Simulation summary

Within r2SCAN, PtAuIn₄ (space group R3̄m, #166) (remark: doubtful: it includes the strain energy of another functional's geometry) is found to have a formation energy per atom of -0.5 eV per atom.

Within SevenNet-l3i5 (machine-learned potential), HfZr₂NbS₈ (space group Pmm2, #25) is found to have a formation energy per atom of -1.1 eV per atom.

FeZn₄O₅ (space group P1, #1) was studied in PBE+U, where its formation energy per atom equals -1.7 eV per atom.

Sr₂ZrPbO₆ (space group Pmm2, #25) was studied in PBEsol, where its formation energy per atom equals -2.5 eV per atom.

Within PBEsol, Rb₂WTlF₆ (space group Fm3̄m, #225) is found to have a formation energy per atom of -2.1 eV per atom.

Within PBE, Mn3AlC (space group Pm-3m) (spins ferromagnetic) is found to have a formation energy per atom of -0.2 eV per atom.

HgCdSnSe₂S₂ (space group C2, #5) was studied in LDA (remark: doubtful: it includes the strain energy of another functional's geometry), where its formation energy per atom equals -0.4 eV per atom.

Within PBEsol, Sr₂RuSnO₆ (space group I4/m, #87) is found to have a formation energy per atom of -2.0 eV per atom.